Computed values

We ran PBEsol ΔSCF on r2SCAN+rVV10 geometries on a C atom (in CH2O2; bonded to H and 2 O, and to C of the surface) of reacted HCOOH (turned into C2H5O2 (with CH3 from the slab, on Si)) on amorphous SiO2 with 2.1 OSiMe3 and 2.1 OH per nm² (adsorbate coverage of 0.69 per nm²) (remark: its lab check passed, but had no case like this; one small patch, and a learned potential made the glass; the surface is metastable, as it has a lower form; other products may be lower) and found that its C 1s core-electron binding energy (CEBE) from the adsorbate-free substrate's vacuum level on a scale anchored to one measured line is 292.56 eV.